1. monoclinic ordered Hf<sub>0.5</sub>Ti<sub>2.5</sub>MoGa<sub>2</sub> (#12): vdW-DF2 (remark: doubtful: it includes the strain energy of another functional's geometry) ΔH<sub>mix</sub> relative to Ti<sub>3</sub>MoGa<sub>2</sub> (Cmmm) and Hf<sub>3</sub>MoGa<sub>2</sub> (Cmmm) 24.91 meV/atom